Computed values

crystal; space group; system; method; remark; electronic density of states near the Fermi level (within about 0.2 eV) [states/eV per atom]
SrNiAl₂; Cmcm; (001) face, t_film = 10.7 Å; r²SCAN; doubtful; 0.565
Ta₃W₂Ru; P4/mmm; (110) face, t_film = 9.0 Å; PBEsol; -; 0.804